DFT results

We ran r²SCAN + spin-orbit coupling on As1 Cd1 O4 Rb1 in No. 11 and found that its spin-splitting energy ΔE (VB) is 0.00 meV, its valence-band spin-splitting constant is 0.00 eV Å, its conduction-band spin splitting Δ_c is 0.00 meV and its coefficient α of the linear-in-k spin splitting in the conduction band is 0.00 eV Å.
We ran r²SCAN + spin-orbit coupling on Ca1 Ge1 O8 P2 in No. 15 and found that its spin-splitting energy ΔE (VB) is 0.00 meV, its valence-band spin-splitting constant is 0.00 eV Å, its conduction-band spin splitting Δ_c is 0.00 meV and its coefficient α of the linear-in-k spin splitting in the conduction band is 0.00 eV Å.
When C12H11Br2NO2 in No. 2 is calculated with r²SCAN + spin-orbit coupling, the spin-splitting energy ΔE (VB) is 0.00 meV, the valence-band spin-splitting constant is 0.00 eV Å, the conduction-band spin splitting Δ_c is 0.00 meV and the coefficient α of the linear-in-k spin splitting in the conduction band is 0.00 eV Å.
We ran r²SCAN + spin-orbit coupling on NbOBr2 (niobium oxide dibromide) in No. 5 and found that its spin-splitting energy ΔE (VB) is 0.00 meV and its conduction-band spin splitting Δ_c is 3 meV.
We ran r²SCAN + spin-orbit coupling on B2 Ca1 O8 Si2 in No. 2 and found that its spin-splitting energy ΔE (VB) is 0.00 meV, its valence-band spin-splitting constant is 0.00 eV Å, its conduction-band spin splitting Δ_c is 0.00 meV and its coefficient α of the linear-in-k spin splitting in the conduction band is 0.00 eV Å.
We ran r²SCAN + spin-orbit coupling on GeSe (germanium selenide) in No. 160 and found that its spin-splitting energy ΔE (VB) is 130 meV, its conduction-band spin splitting Δ_c is 9 meV and its coefficient α of the linear-in-k spin splitting in the conduction band is 0.48 eV Å.
We ran r²SCAN + spin-orbit coupling on H1 N1 O3 in No. 14 and found that its spin-splitting energy ΔE (VB) is 0.00 meV, its valence-band spin-splitting constant is 0.00 eV Å, its conduction-band spin splitting Δ_c is 0.00 meV and its coefficient α of the linear-in-k spin splitting in the conduction band is 0.00 eV Å.
We ran r²SCAN + spin-orbit coupling on LiMg2RuH7 in P63/mmc and found that its spin-splitting energy ΔE (VB) is 0.00 meV, its valence-band spin-splitting constant is 0.00 eV Å, its conduction-band spin splitting Δ_c is 0.00 meV and its coefficient α of the linear-in-k spin splitting in the conduction band is 0.00 eV Å.
When Bi2SF4 in P42/mnm is calculated with r²SCAN + spin-orbit coupling, the spin-splitting energy ΔE (VB) is 0.00 meV, the valence-band spin-splitting constant is 0.00 eV Å, the conduction-band spin splitting Δ_c is 0.00 meV and the coefficient α of the linear-in-k spin splitting in the conduction band is 0.00 eV Å.
When As1 O4 P1 in No. 11 is calculated with r²SCAN + spin-orbit coupling, the spin-splitting energy ΔE (VB) is 0.00 meV, the valence-band spin-splitting constant is 0.00 eV Å, the conduction-band spin splitting Δ_c is 0.00 meV and the coefficient α of the linear-in-k spin splitting in the conduction band is 0.00 eV Å.
We ran r²SCAN + spin-orbit coupling on C15H12ClN3O in No. 2 and found that its spin-splitting energy ΔE (VB) is 0.00 meV, its valence-band spin-splitting constant is 0.00 eV Å, its conduction-band spin splitting Δ_c is 0.00 meV and its coefficient α of the linear-in-k spin splitting in the conduction band is 0.00 eV Å.
When BaZn2Hf2O7 in I4/mmm is calculated with r²SCAN + spin-orbit coupling, the spin-splitting energy ΔE (VB) is 0.00 meV, the valence-band spin-splitting constant is 0.00 eV Å, the conduction-band spin splitting Δ_c is 0.00 meV and the coefficient α of the linear-in-k spin splitting in the conduction band is 0.00 eV Å.
We ran r²SCAN + spin-orbit coupling on Cl6 Pb1 Rb1 Sc1 in No. 163 and found that its spin-splitting energy ΔE (VB) is 0.00 meV, its valence-band spin-splitting constant is 0.00 eV Å, its conduction-band spin splitting Δ_c is 0.00 meV and its coefficient α of the linear-in-k spin splitting in the conduction band is 0.00 eV Å.
When Ag1 Cu2 Se4 Ta1 in No. 111 is calculated with r²SCAN + spin-orbit coupling, the spin-splitting energy ΔE (VB) is 0.00 meV, the conduction-band spin splitting Δ_c is 34 meV and the coefficient α of the linear-in-k spin splitting in the conduction band is 0.36 eV Å.
We ran r²SCAN + spin-orbit coupling on Br2 F2 Nb1 in No. 71 and found that its spin-splitting energy ΔE (VB) is 0.00 meV, its valence-band spin-splitting constant is 0.00 eV Å, its conduction-band spin splitting Δ_c is 0.00 meV and its coefficient α of the linear-in-k spin splitting in the conduction band is 0.00 eV Å.
We ran r²SCAN + spin-orbit coupling on Ba6 Se1 Te5 in No. 12 and found that its spin-splitting energy ΔE (VB) is 0.00 meV, its valence-band spin-splitting constant is 0.00 eV Å, its conduction-band spin splitting Δ_c is 0.00 meV and its coefficient α of the linear-in-k spin splitting in the conduction band is 0.00 eV Å.
We ran r²SCAN + spin-orbit coupling on Au1 Br3 K4 in No. 65 and found that its spin-splitting energy ΔE (VB) is 0.00 meV, its valence-band spin-splitting constant is 0.00 eV Å, its conduction-band spin splitting Δ_c is 0.00 meV and its coefficient α of the linear-in-k spin splitting in the conduction band is 0.00 eV Å.
When Ag1 Ba1 Li1 S4 Si1 in No. 82 is calculated with r²SCAN + spin-orbit coupling, the spin-splitting energy ΔE (VB) is 0.00 meV and the conduction-band spin splitting Δ_c is 0.00 meV.
When SrCaSn in P21/m is calculated with r²SCAN + spin-orbit coupling, the spin-splitting energy ΔE (VB) is 0.00 meV, the valence-band spin-splitting constant is 0.00 eV Å, the conduction-band spin splitting Δ_c is 0.00 meV and the coefficient α of the linear-in-k spin splitting in the conduction band is 0.00 eV Å.
We ran r²SCAN + spin-orbit coupling on Al1 Cu1 S4 Zr1 in No. 74 and found that its spin-splitting energy ΔE (VB) is 0.00 meV, its valence-band spin-splitting constant is 0.00 eV Å, its conduction-band spin splitting Δ_c is 0.00 meV and its coefficient α of the linear-in-k spin splitting in the conduction band is 0.00 eV Å.
When CdAs2 (cadmium diarsenide) in No. 92 is calculated with r²SCAN + spin-orbit coupling, the spin-splitting energy ΔE (VB) is 50 meV and the conduction-band spin splitting Δ_c is 0.00 meV.
We ran r²SCAN + spin-orbit coupling on C14H14N2O5 in No. 2 and found that its spin-splitting energy ΔE (VB) is 0.00 meV, its valence-band spin-splitting constant is 0.00 eV Å, its conduction-band spin splitting Δ_c is 0.00 meV and its coefficient α of the linear-in-k spin splitting in the conduction band is 0.00 eV Å.
When As1 Be1 Cu1 O4 in No. 82 is calculated with r²SCAN + spin-orbit coupling, the spin-splitting energy ΔE (VB) is 37 meV, the conduction-band spin splitting Δ_c is 0.00 meV and the coefficient α of the linear-in-k spin splitting in the conduction band is 0.05 eV Å.
We ran r²SCAN + spin-orbit coupling on InBr3 in R-3 and found that its spin-splitting energy ΔE (VB) is 0.00 meV, its valence-band spin-splitting constant is 0.00 eV Å, its conduction-band spin splitting Δ_c is 0.00 meV and its coefficient α of the linear-in-k spin splitting in the conduction band is 0.00 eV Å.
We ran r²SCAN + spin-orbit coupling on Ag1 Cl3 K1 Na1 in No. 11 and found that its spin-splitting energy ΔE (VB) is 0.00 meV, its valence-band spin-splitting constant is 0.00 eV Å, its conduction-band spin splitting Δ_c is 0.00 meV and its coefficient α of the linear-in-k spin splitting in the conduction band is 0.00 eV Å.
When ordered Hg0.5Cd0.5Cl in No. 166 is calculated with r²SCAN + spin-orbit coupling, the spin-splitting energy ΔE (VB) is 0.00 meV, the valence-band spin-splitting constant is 0.00 eV Å, the conduction-band spin splitting Δ_c is 0.00 meV and the coefficient α of the linear-in-k spin splitting in the conduction band is 0.00 eV Å.
We ran r²SCAN + spin-orbit coupling on Br1 Na6 O5 V1 in No. 216 and found that its spin-splitting energy ΔE (VB) is 9 meV and its conduction-band spin splitting Δ_c is 0.00 meV.
We ran r²SCAN + spin-orbit coupling on RbLi2SbS4 in I-42m and found that its spin-splitting energy ΔE (VB) is 18 meV and its conduction-band spin splitting Δ_c is 0.00 meV.
We ran r²SCAN + spin-orbit coupling on Br1 Cl6 K1 in No. 12 and found that its spin-splitting energy ΔE (VB) is 0.00 meV, its valence-band spin-splitting constant is 0.00 eV Å, its conduction-band spin splitting Δ_c is 0.00 meV and its coefficient α of the linear-in-k spin splitting in the conduction band is 0.00 eV Å.
We ran r²SCAN + spin-orbit coupling on Cl2 F1 La1 in No. 15 and found that its spin-splitting energy ΔE (VB) is 0.00 meV, its valence-band spin-splitting constant is 0.00 eV Å, its conduction-band spin splitting Δ_c is 0.00 meV and its coefficient α of the linear-in-k spin splitting in the conduction band is 0.00 eV Å.
We ran r²SCAN + spin-orbit coupling on AgAsS2 in P21/c and found that its spin-splitting energy ΔE (VB) is 0.00 meV, its valence-band spin-splitting constant is 0.00 eV Å, its conduction-band spin splitting Δ_c is 0.00 meV and its coefficient α of the linear-in-k spin splitting in the conduction band is 0.00 eV Å.
When Au2 O1 Rb4 in No. 139 is calculated with r²SCAN + spin-orbit coupling, the spin-splitting energy ΔE (VB) is 0.00 meV, the valence-band spin-splitting constant is 0.00 eV Å, the conduction-band spin splitting Δ_c is 0.00 meV and the coefficient α of the linear-in-k spin splitting in the conduction band is 0.00 eV Å.